DFT results

Task: estimate the MACE-MPA-0 (machine-learned potential) result for neutral Ta_{Pt} (site 2 of 3) in orthorhombic TaRh6Pt5 in Cmmm (36-atom simulation cell, with respect to the elemental phases).
Answer: formation energy E_f -1.07 eV

Q: What does MACE-MPA-0 (machine-learned potential) give for neutral Hg_{Te} (next to 3 Cd and 1 Hg) in trigonal ordered Cd0.5Hg0.5Se0.5Te0.5 in P3m1 (32-atom simulation cell, with respect to the elemental phases)?
A: The formation energy E_f is 1.71 eV.

Task: estimate the DFT (r2SCAN) result for neutral V_{Hf} (site 2 of 2) in monoclinic Hf3Rh2NiGa2Al in Cm (27-atom simulation cell, with respect to the elemental phases).
Answer: formation energy E_f 3.62 eV

Q: What does MACE-MPA-0 (machine-learned potential) give for neutral Nb_{Ta} in tetragonal TaNbRu5Co in P4/mmm (32-atom simulation cell, with respect to the elemental phases)?
A: The formation energy E_f is 0.35 eV.

Q: What does r2SCAN+D3(BJ)-ATM give for neutral Sb_{As} (site 2 of 2) in orthorhombic ordered InP0.125As0.75Sb0.125 in Fmm2 (32-atom simulation cell, with respect to the elemental phases)?
A: The formation energy E_f is 0.48 eV.

Q: What does hybrid DFT (HSE06) give for neutral V_{C} (site 2 of 3) in triclinic HfZr5C5 in P-1 (33-atom simulation cell, with respect to the elemental phases) (remark: doubtful: it includes the strain energy of another functional's geometry)?
A: The formation energy E_f is 1.25 eV.

Q: What does DFT-PBEsol give for a neutral H interstitial in CdZn4S5 in Cm (30-atom cell, from the pure elements)?
A: The formation energy E_f is 2.19 eV.

Q: What does DFT (r2SCAN) give for a neutral Sb vacancy (site 7 of 8) in In2GaAlSb4 in Pm (32-atom cell, from the pure elements)?
A: The formation energy E_f is 2.44 eV.

Task: estimate the hybrid DFT (HSE06) result for a neutral Ta interstitial in La2TaN3O in Immm (35-atom cell, from the pure elements) (remark: doubtful: it includes the strain energy of another functional's geometry).
Answer: formation energy E_f 4.44 eV

Task: estimate the r2SCAN+rVV10+SOC result for neutral Ti_{Zr} (site 2 of 2) in trigonal Zr2TiSn2Se10 in P3m1 (45-atom simulation cell, with respect to the elemental phases) (remark: doubtful: it includes the strain energy of another functional's geometry).
Answer: formation energy E_f 0.96 eV

Q: What does DFT-PBEsol give for a neutral Au-on-Sb antisite (10-fold site) in Au7Sb3 in P-1 (30-atom cell, Au-rich)?
A: The formation energy E_f is 0.07 eV.

Q: What does PET-OMat-S (machine-learned potential) give for a neutral Si vacancy (9-fold site) in Ti3Ni4Si4 in C2/m (33-atom cell, from the pure elements)?
A: The formation energy E_f is 3.07 eV.

Q: What does DFT-PBEsol give for neutral V_{Mg} (site 2 of 2) in monoclinic Mg3Hf2TaN6 in C2/m (36-atom simulation cell, with respect to the elemental phases)?
A: The formation energy E_f is 2.35 eV.

Task: estimate the DFT (r2SCAN) result for neutral V_{H} in cubic Ba2OsH6 in Fm-3m (36-atom simulation cell, with respect to the elemental phases).
Answer: formation energy E_f 1.73 eV

Q: What does DFT (r2SCAN) give for a neutral O vacancy (site 1 of 4) in CaNbSi2O7 in C2 (33-atom cell, from the pure elements)?
A: The formation energy E_f is 6.00 eV.

Task: estimate the DFT-PBEsol result for neutral Pt_{La} (site 2 of 4) in triclinic La8Ru3Pt2 in P-1 (26-atom simulation cell, with respect to the elemental phases).
Answer: formation energy E_f 0.72 eV

Task: estimate the DFT (LDA) result for a neutral O interstitial in CsCaSbCl6 in P312 (27-atom cell, from the pure elements) (remark: doubtful: it includes the strain energy of another functional's geometry).
Answer: formation energy E_f 0.13 eV

Q: What does BEEF-vdW give for neutral Nb_{As} in trigonal TiNbCAs in P-3m1 (32-atom simulation cell, with respect to the elemental phases) (remark: doubtful: it includes the strain energy of another functional's geometry)?
A: The formation energy E_f is 3.79 eV.

Q: What does DFT-PBEsol give for a neutral Cu interstitial in Ba2Sr2Cu in P4/mmm (30-atom cell, from the pure elements)?
A: The formation energy E_f is 0.32 eV.

Task: estimate the r2SCAN+rVV10 result for neutral Pb_{i} in monoclinic ordered PbS0.5Se0.25Te0.25 in C2 (32-atom simulation cell, with respect to the elemental phases).
Answer: formation energy E_f 2.06 eV

Q: What does DFT (r2SCAN) give for neutral V_{Hg} (next to 1 As and 1 Cl) in monoclinic Hg2AsCl2 in C2/m (40-atom simulation cell, with respect to the elemental phases)?
A: The formation energy E_f is 3.38 eV.

Task: estimate the MACE-MPA-0 (machine-learned potential) result for a neutral Te-on-Hg antisite in CsRbHgTe in F-43m (32-atom cell, from the pure elements).
Answer: formation energy E_f -0.15 eV

Task: estimate the DFT (r2SCAN) result for neutral V_{Sc} (site 2 of 4) in monoclinic Sc4Al3N7 in Cm (42-atom simulation cell, with respect to the elemental phases).
Answer: formation energy E_f 9.44 eV

Q: What does DFT-PBEsol give for neutral V_{Al} in cubic Co7Al in Fm-3m (Al-rich case, periodic cell with 32 atoms)?
A: The formation energy E_f is 2.83 eV.